Computed values

TiN(111) capped by 1 ML O in the next-layer N positions, with one in three O bearing H, (cyclopentadienyl)trimethoxohafnium adsorbed, 0.93 nm² supercell
functional: r2SCAN+rVV10
remark: crowded by its periodic images
difference in cell dipole moment, after minus before adsorption (positive if its positive end points outward): 0.25 e Å
work-function shift on adsorption: -0.50 eV
ZPE correction to the adsorption energy: 0.00 eV
molar entropy of adsorption (harmonic) at 250 °C and 1 bar: -271 J/(mol K)

amorphous SiO2 with 4.1 OH per nm², hexafluoroacetylacetone (enol) adsorbed, 1.45 nm² cell
functional: r2SCAN+rVV10
remark: one patch of a glass that a learned potential made; the slab has a lower form
difference in cell dipole moment, after minus before adsorption (positive if its positive end points outward): -0.08 e Å
ZPE correction to the adsorption energy: 0.05 eV
molar entropy of adsorption (harmonic) at 250 °C and 1 bar: -196 J/(mol K)

pristine W(110), NH3 adsorbed on a full inhibitor layer of butanethiol (bound by BuSH → C4H9* + S* + ½ H2; 2.7 per nm²), 1.48 nm² supercell
functional: r2SCAN+rVV10
remark: includes a rearrangement of the surface
difference in cell dipole moment, after minus before adsorption (positive if its positive end points outward): 0.15 e Å
work-function shift on adsorption: -0.19 eV
ZPE correction to the adsorption energy: 0.17 eV
molar entropy of adsorption (harmonic) at 250 °C and 1 bar: -153 J/(mol K)

amorphous Si3N4 with surface densities of 4.3 NH2 and 4.3 NH per nm², Hf(NO3)4 adsorbed, 1.16 nm² supercell
functional: r2SCAN+rVV10
remark: one patch of a glass that a learned potential made; the slab has a lower form
difference in cell dipole moment, after minus before adsorption (positive if its positive end points outward): -1.09 e Å
ZPE correction to the adsorption energy: 0.07 eV
molar entropy of adsorption (harmonic) at 250 °C and 1 bar: -226 J/(mol K)

pristine Cu(111), diethyl sulfide adsorbed, 0.88 nm² supercell
functional: r2SCAN+rVV10
difference in cell dipole moment, after minus before adsorption (positive if its positive end points outward): 0.78 e Å
work-function shift on adsorption: -1.58 eV
ZPE correction to the adsorption energy: 0.00 eV
molar entropy of adsorption (harmonic) at 250 °C and 1 bar: -161 J/(mol K)

amorphous Al2O3 with 7.2 OH per nm², H2 adsorbed on a full inhibitor layer of butylphosphonic acid (bound by BuPO3H2 + OH* → PC4H10O3* + H2O; 5.4 per nm²), 1.11 nm² cell
functional: r2SCAN+rVV10
remark: one patch of a glass that a learned potential made; the reference surface relaxed to a lower form; the slab has a lower form
difference in cell dipole moment, after minus before adsorption (positive if its positive end points outward): -0.01 e Å
ZPE correction to the adsorption energy: 0.06 eV
molar entropy of adsorption (harmonic) at 250 °C and 1 bar: -71 J/(mol K)

pristine Ru(0001), iodoethane adsorbed, 1.01 nm² supercell
functional: r2SCAN+rVV10
difference in cell dipole moment, after minus before adsorption (positive if its positive end points outward): 0.62 e Å
work-function shift on adsorption: -1.12 eV
ZPE correction to the adsorption energy: -0.02 eV
molar entropy of adsorption (harmonic) at 250 °C and 1 bar: -158 J/(mol K)

amorphous HfO2 film surface with an areal OH density of 6.7/nm², tetrakis(dimethylamido)zirconium adsorbed, 1.19 nm² supercell
functional: r2SCAN+rVV10
remark: one patch of a glass that a learned potential made
difference in cell dipole moment, after minus before adsorption (positive if its positive end points outward): 0.21 e Å
ZPE correction to the adsorption energy: 0.07 eV
molar entropy of adsorption (harmonic) at 250 °C and 1 bar: -228 J/(mol K)